Computed values

r2SCAN + T-matrix and Boltzmann transport predicts that substitutional La on the Si site (La_Si) in 4H-silicon carbide (4H structure, k site of the Si sublattice, defect charge -1, 1e20 defects per cm³, BTE-RTA at 300 K, phonon-carrier scattering excluded) (remark: this method missed its lab check on dopants that give free carriers; the defect's scattering is probably a little low) has an upper cutoff frequency for 50% of the cumulative phonon thermal conductivity of 5.5 THz and a phonon mean free path at 50% cumulative thermal conductivity of 98 nm.